Computed values

an isolated pair of neutral B and Nb atoms, lowest electronic state found, positive if the Nb end is positive / scalar-relativistic r²SCAN / dipole moment at a separation of 0.125 Å: 0.88 D / dipole moment at a separation of 0.15 Å: 0.80 D / dipole moment at a separation of 0.2 Å: 0.79 D / dipole moment at a separation of 0.25 Å: 0.88 D / dipole moment at a separation of 0.3 Å: 1.12 D / dipole moment at a separation of 0.35 Å: 1.03 D